Simulation summary

HSE06 on r²SCAN geometries predicts that an O atom (bonded to 2 In, 1 Ga and 1 Zn; 3.78 Å from the defect) at an O vacancy (charge 0; the missing O was bonded to 3 In and 1 Zn; nearest metals Zn at 1.6 Å, In at 2.0 Å, In at 2.2 Å, In at 2.4 Å and In at 3.6 Å) in amorphous 5:1:3 indium-gallium-zinc oxide (remark: such values missed their lab check; a learned potential made the glass; it may ionize in a larger cell; the sign means little, as η is near 1) has a ¹⁷O C_Q of -1.67 MHz. r2SCAN meta-GGA predicts that an Ar_i center in anatase (TiO2) has a QTAIM charge of the Ar atom with the defect in the 0 charge state of -0.05 e. r²SCAN+rVV10 predicts that benzene adsorbed on Si(100)-(2×1), with one H on each dimer atom (molecularly adsorbed at 0.85 per nm²) has a surface distortion energy of 0.00 eV, a deformation energy of the adsorbate of 0.00 eV, an interaction energy between the deformed adsorbate and the deformed surface of -0.27 eV and a change in nonlocal dispersion energy on adsorption of -0.19 eV. r²SCAN+rVV10//rev-vdW-DF2 gives the reaction Ru(CH2CHCHCH2)* → Ru(CH2CHCCH2)* + H* on Ru(10-15) (remark: this method puts whole depositions too far uphill) a surface reaction energy ΔE, each adsorbate in its own cell of 0.09 eV. LC-ωPBE-D3(BJ)/SMD//B3LYP-D4 predicts that OH⁻ attack on the germanium model cluster Ge(GeH3)(OH)2-H in water with cleavage of the Ge–H bond (explicit solvation by 3 further H2O, 1 mol dm⁻³ etchant, by an associative mechanism) (remark: this method missed its lab check; ωB97M-V's barriers for Ge and SiGe are far above those from measured etch rates) has a ΔG‡ at 25 °C (maximum rise in G from the reactants or any prior minimum) of 105.1 kJ mol⁻¹ and a log10 of the reaction rate per bond in 1/s from the Eyring equation at 25 °C with 1 M etchant of -5.6. rev-vdW-DF2 gives Mo(NH3)(PF3)2* dissociation to Mo(NH2)(PF3)2* and H* on the Mo/N termination of β-Mo2N(001) (remark: this method missed its lab check) an energy barrier for the surface reaction from the adsorbed initial state of 0.91 eV. r²SCAN+rVV10 gives the reaction Si-H + HCl → Si-Cl + H2 of one molecule with one Si-H bond in hydrogenated amorphous silicon carbide (SiC:H) with 42% H (modelled as Si40C44H60) (at one 1.51 Å bond picked as typical, with the attacked Si bonded to 1 H and 3 C, and the leaving H to 1 Si, before the molecule comes) (remark: the glass is a bond-switching model) a QTAIM charge of the attacked Si center of 2.76 e and a net Bader charge on the departing H of -0.67 e. harmonic transition-state theory on RPBE//rev-vdW-DF2 gives breakdown of Al(CH3)I2 already adsorbed on copper (111) into AlI2* and CH3* a decadic logarithm of the forward rate coefficient in s⁻¹ at 200 °C of -0.4, a decadic logarithm of the forward rate coefficient in s⁻¹ at 300 °C of 1.7, a decadic logarithm of the forward rate coefficient in s⁻¹ at 400 °C of 3.3, a base-10 logarithm of the per-site reverse rate constant in s⁻¹ at 300 °C and unit coverages of 10.4 and a log10 of the fraction of gas-phase collisions with the surface that lead to reaction at 300 °C of -8.3. scalar-relativistic Hartree-Fock predicts that a pair of neutral Rb and Y atoms in vacuum (for the lowest-energy unrestricted determinant found) (remark: unlike r2SCAN's) has a net unpaired electron count at an internuclear distance of 1.2 Å of 6, a net unpaired electron count at an internuclear distance of 1.3 Å of 2, a net unpaired electron count at an internuclear distance of 1.4 Å of 2 and a net unpaired electron count at an internuclear distance of 1.5 Å of 2. r2SCAN meta-GGA predicts that an O atom (bonded to 4 In; 3.59 Å from the defect) at an O vacancy (charge +2; the missing O was bonded to 2 In and 2 Zn; nearest metals In at 2.2 Å, In at 2.3 Å, Zn at 2.4 Å, Zn at 2.8 Å and Zn at 3.0 Å) in amorphous 3:1:1 indium-gallium-zinc oxide (remark: such values missed their lab check; a learned potential made the glass) has a ¹⁷O C_Q of 1.50 MHz and a ηQ of 0.70. ωB97X-D3(BJ) gives the transition state of the gas-phase oxidative addition Mo(CH2CHCH2)Cp(CO) + NH3 → MoH(CH2CHCH2)(NH2)Cp(CO) (S = 0 pathway) a r_N–H (breaking bond) of 1.58 Å, a Mayer bond order for the N-H bond being cleaved of 0.28, a distance between the Mo and N atoms of the bond being made of 2.15 Å, a Mayer bond order between the bond-forming Mo and N atoms of 0.72, a distance between the Mo and H atoms of the bond being made of 1.71 Å and a Mayer bond order between the bond-forming Mo and H atoms of 0.46. rev-vdW-DF2 gives a single Ag adatom on bare InP(110) (unreacted with the surface) (remark: the same calculation in r2SCAN+rVV10 missed its lab check) an adsorption energy relative to the isolated gas-phase atom (positive = exothermic) of 1.70 eV. r2SCAN meta-GGA predicts that an O atom (bonded to 4 Ga; to 3 Ga without the defect; 3.80 Å from the defect) at an O vacancy (charge +2; the missing O was bonded to 3 Ga; nearest metals Ga at 1.9 Å, Ga at 2.0 Å, Ga at 2.1 Å, Ga at 2.7 Å and Ga at 2.9 Å) in Ga2O3 in the amorphous phase (remark: such values missed their lab check; a learned potential made the glass) has a ¹⁷O C_Q of 3.37 MHz and a ηQ of 0.44. DFT-LDA gives a (001) superlattice of rutile TiO2 and SiO2 (2 and 2 cation planes in turn, stress-free, space group P-421m, the ideal rutile cell's axes a ≤ b) (remark: the same calculation in r2SCAN+rVV10 missed its lab check; functionals disagree on whether it's polar; undoped rutile TiO2 comes out much too soft) a soft-mode wavenumber along a of 31 cm-1, a soft-mode frequency ωs in the b direction of 31 cm-1, a frequency of the soft mode polarized along c of 391 cm-1, a soft-mode fraction of the ionic dielectric constant along a of 0.99, a relative weight of the soft mode in the phonon part of the permittivity (E ∥ b) of 0.99 and a soft-mode dielectric strength normalised to the sum over all polar phonons (E ∥ c) of 0.87. DD-RSH-CAM predicts that interstitial N in ZrO2 (space group Pca21) (remark: a lower state may be missing; this method missed its lab check) has a trap level Et − Ev (1+/3+) of 2.32 eV, a trap depth Ec − Et (1+/3+) of 4.14 eV, a trap level Et − Ev (0/1+) of 2.84 eV, a trap depth Ec − Et (0/1+) of 3.62 eV, a trap level Et − Ev (1−/0) of 3.58 eV and a trap depth Ec − Et (1−/0) of 2.89 eV. HSE06 hybrid DFT gives a Ga dangling bond (backed by two As and one O) with added Cl near the interface of Al2O3 on Ga-terminated GaAs(001) (0.5 Å deep in GaAs, measured from interface 2, its cation-terminated (001) bottom face adjoining Al2O3) (remark: one site in one model) a total spin magnetisation in charge state 0 of 0.00 μB, a shortest bond distance from the Cl atom, to a neighbouring Ga, charge state 0 of 2.219 Å and an IAO charge of the Cl atom, charge state 0 of -0.23 e. r²SCAN+rVV10 predicts that Co/1H-WSe2 free-standing monolayer with a four-Se vacancy cluster made of two adjacent empty columns (one Co atom) (remark: not checked against measurements; assumes that the spin changes freely; leaving the opening costs more) has a barrier to cross the sheet from its landing position of 0.82 eV. r²SCAN+rVV10 gives the reaction N-H* + Hf(NMe2)4 → N-Hf(NMe2)3* + HNMe2 (first ligand exchange) on (10-10) surface of β-Si3N4 covered by 4.5 NH2 and 4.5 NH per nm² (periodic surface cell, 1.32 nm²) a d(H–N) at the TS (bond formed) of 1.48 Å, a d(Hf–N) at the TS (bond formed) of 2.32 Å, a d(N–H) at the TS (bond cleaved) of 1.17 Å, a d(Hf–N) at the TS (bond cleaved) of 2.43 Å and a lower bound on the TS imaginary frequency of 470 cm-1. HSE06 on r²SCAN geometries gives an O atom (bonded to 3 Ga; 3.64 Å from the defect) at interstitial H (charge -1; as a hydroxyl; nearest metals Ga at 2.3 Å, In at 2.8 Å, In at 2.9 Å, In at 3.2 Å and In at 3.3 Å) in InGaZnO4 in the amorphous phase (remark: such values missed their lab check; a learned potential made the glass; it may ionize in a larger cell; metals trap two of the electrons, and in HSE06 such forms are almost never as stable as charge +1) a ¹⁷O C_Q of 4.03 MHz. DFT-LDA gives Zr-doped tetragonal HfO2 (P42/nmc) with 50% of the cation sites substituted (cell and ions relaxed to zero stress, single Hf16Zr16O64 SQS cell) (remark: not checked against measurements) a one third of the trace of the optical dielectric tensor of 5.41. r²SCAN-D4//ωB97X-D3(BJ) predicts that the gas-phase dissociative electron attachment e⁻ + MoCpH2 → MoCpH⁻ + H (remark: not checked against measurements) has a thermochemical threshold Eth(0 K) of 1.82 eV. DFT (PBEsol) predicts that wurtzite Al0.67Sc0.33N in which Mg replaces 6.25% of the cations and 2.08% of the N sites are left vacant for charge compensation (cell and ions relaxed to zero stress, single Al29Sc16Mg3N47 SQS cell) has a √(C33^D/ρ) of 8.17 km s⁻¹. rev-vdW-DF2 gives Cu in place of one Ta atom 3.3 Å below the N-terminated ε-TaN(10-11) surface (remark: this method missed its lab check on pure metals) an energy to replace one tantalum atom with copper using the elemental solids as reservoirs of 3.72 eV. r²SCAN+rVV10//rev-vdW-DF2 gives OH on Ni-terminated delta-Ni2Si(100), cell setting b < a < c (cell cross-section 1.05 nm^2) (remark: not checked against measurements) an E_f per adsorbate at 1.0 nm⁻² (average, referenced to H2O(g) and H2(g)) of -0.80 eV, an E_f per adsorbate at 3.8 nm⁻² (average, referenced to H2O(g) and H2(g)) of -0.83 eV and an E_f per adsorbate at 5.7 nm⁻² (average, referenced to H2O(g) and H2(g)) of -0.70 eV.